ωB97M-V//ωB97X-D3(BJ) run on gaseous VI2, name: vanadium diiodide (remark: spin-contaminated) finished: vanadium 3d content of the orbital vacated by vertical electron removal = 67 %, vanadium 4s content of the orbital vacated by vertical electron removal = 22 %, iodine 5p content of the orbital vacated by vertical electron removal = 10 %, rms radius of the orbital vacated by ionization without geometry relaxation = 1.4 Å
ωB97M-V//ωB97X-D3(BJ) run on gaseous VI4, name: vanadium tetraiodide finished: vanadium 3d content of the orbital vacated by vertical electron removal = 70 %, iodine 5p content of the orbital vacated by vertical electron removal = 28 %, rms radius of the orbital vacated by ionization without geometry relaxation = 1.6 Å
ωB97M-V//ωB97X-D3(BJ) run on gaseous V(iPr)Cl3, name: trichloro(isopropyl)vanadium finished: vanadium 3d content of the orbital vacated by vertical electron removal = 77 %, chlorine 3p content of the orbital vacated by vertical electron removal = 19 %, rms radius of the orbital vacated by ionization without geometry relaxation = 1.3 Å
ωB97M-V//ωB97X-D3(BJ) run on gaseous VMe3, name: trimethylvanadium finished: vanadium 3d content of the orbital vacated by vertical electron removal = 93 %, rms radius of the orbital vacated by ionization without geometry relaxation = 1.0 Å
ωB97M-V//ωB97X-D3(BJ) run on gaseous V(SH)4, name: tetrakis(sulfanyl)vanadium finished: vanadium 3d content of the orbital vacated by vertical electron removal = 86 %, sulfur 3p content of the orbital vacated by vertical electron removal = 7 %, rms radius of the orbital vacated by ionization without geometry relaxation = 1.2 Å
ωB97M-V//ωB97X-D3(BJ) run on gaseous VCl3I, name: trichloroiodovanadium finished: vanadium 3d content of the orbital vacated by vertical electron removal = 68 %, chlorine 3p content of the orbital vacated by vertical electron removal = 20 %, iodine 5p content of the orbital vacated by vertical electron removal = 10 %, rms radius of the orbital vacated by ionization without geometry relaxation = 1.5 Å